| compound | case | theory | remark | total energy with respect to the ferromagnetically initialised solution [meV per Fe atom] |
|---|---|---|---|---|
| Ruddlesden–Popper Sr2FeO3F | NSP calculation | WC | doubtful: it includes the strain energy of another functional's geometry | 535.5 |